DFT results

BSG (Si₃₀B₈O₇₂, B:Si = 4:15), reaction Si-O + NH3 → Si-NH2 + H-O of one molecule with one Si-O bond, single typical site: bond length 1.61 Å, Si under attack with 4 O neighbors, departing O with 2 Si neighbors and a bond angle of 144° | rev-vdW-DF2 on r2SCAN+rVV10 geometries (remark: the same calculation in r2SCAN+rVV10 missed its lab check on reaction energies; the glass is a bond-switching model) | net reaction energy E_rxn (reference: molecule in vacuum and empty glass matrix, negative values favorable) 0.80 eV
amorphous Ga-Zn oxide (Ga:Zn = 1:2), O atom (bonded to 3 Ga and 1 Zn; 2.68 Å from the defect) at interstitial H (charge -1; as H on metal; nearest metals Ga at 1.6 Å, Ga at 2.4 Å, Zn at 3.0 Å, Zn at 3.2 Å and Zn at 3.3 Å) | HSE06 on r2SCAN geometries (remark: such values missed their lab check; a learned potential made the glass; usually not the lowest form at this charge; includes a lasting rearrangement of the glass) | ¹⁷O quadrupolar coupling constant C_Q 3.71 MHz
reactant-complex minimum on the gas-phase potential energy surface for the protolysis YCl₃ + HN(CH₃)₂ → Y(N(CH₃)₂)Cl₂ + HCl, singlet state | PBE0-D3(BJ)//ωB97X-D3(BJ) (remark: not checked against measurements) | enthalpy minus the summed enthalpies of the isolated reactants, all at 298 K -162.0 kJ mol⁻¹
WO3 (space group P21/c), Cd on W's site | DD-RSH-CAM (remark: a charge may not be stable; the carriers may be the host's own) | trap level Et − Ev (4+/3+) 1.35 eV | trap depth Ec − Et (4+/3+) 2.51 eV